DFT results

compound & symmetry & theory & effective hole mass at 4 degrees from the direction perpendicular to the a–c plane [m_0] & hole effective mass at 10° from the a axis [m_0] & m_h at 7° to [001] [m_0] \\
\hline
Ca2 Cr1 O6 W1 & P-1 & r²SCAN+U & 1.8 & 4.2 & 9.7 \\